Compound & System & Functional & Remark & Result \\
\hline
α-cristobalite SiO₂(101) surface with 4.9 single silanol groups per nm² & C atom (in C7H12HfNO2; bonded to 3 H and N; one of 2 alike) of the adsorbed product of the step O-Hf(C5H5)(NMe2)2* + H2O2 → O-Hf(C5H5)(NMe2)(OOH)* + HNMe2 (earlier: HfCp(NMe2)3 binds at O-H and loses NMe2 as HNMe2), adsorption density 0.61 nm⁻² & HSE06 ΔSCF on r²SCAN+rVV10 geometries & its lab check passed, but had no case like this; the product may have lower forms & core-level C 1s binding energy (from the vacuum level of the adsorbate-free surface, calibrated to one measured line) 290.77 eV \\
Ru(0001), with a full layer of H in fcc hollows & C atom (bonded to O, and to Ru of the surface) of intact adsorbed CO, coverage 0.99 per nm² & r²SCAN ΔSCF on r²SCAN+rVV10 geometries & - & core-level C 1s binding energy (from the Fermi level, calibrated to one measured line) 286.08 eV \\
bare Si(100), with buckled dimers (p(2×2)) & C atom (bonded to H and 2 C, and to Si of the surface; one of 4 alike) of intact adsorbed benzene, coverage 0.85 per nm² & HSE06 ΔSCF on r²SCAN+rVV10 geometries & - & core-level C 1s binding energy (from the vacuum level of the adsorbate-free surface, calibrated to one measured line) 289.31 eV \\
gaseous bis(tert-butylamino)silane (SiH2(NHtBu)2) & C atom (bonded to N and 3 C; one of 2 alike), single molecule in vacuum & r²SCAN ΔSCF on r²SCAN+rVV10 geometries & - & core-level C 1s binding energy (from the vacuum level, calibrated to one measured line) 291.38 eV; core-level C 1s binding-energy shift (relative to C bonded to 4 H in gaseous CH4) 0.54 eV; initial-state part of the C 1s shift (relative to C bonded to 4 H in gaseous CH4) 1.74 eV; final-state (screening) part of the C 1s shift (relative to C bonded to 4 H in gaseous CH4) -1.20 eV \\